Computed values

| Formula | Symmetry | Method | Theoretical energy gap [eV] |
|---|---|---|---|
| Cs3Li3P2 | R-3m | SCAN | 1.73 |